Computed values

According to B3LYP-D4/C-PCM, aqueous Ge-O scission with H3PO4 as the etching species (GeF3-OGe(OH)3 cluster for GeO2) (3 further explicit waters, etchant at 1 mol/L, associative path) (remark: this method missed its lab check) has a rise in G at 25 °C evaluated between the same two points as the ωB97M-V barrier of 48.8 kJ/mol.